compound  symmetry  theory  result
C4Hf3U  #47  r²SCAN  shear modulus 154 GPa; Young's modulus 374 GPa
B3Re2  #194  PBEsol  volume 9.6 Å³ per atom
Co2NPt  #63  r²SCAN  bulk modulus 196 GPa
Mn4O24P6Sr  #148  HSE06  net magnetic moment 0.00 μB per atom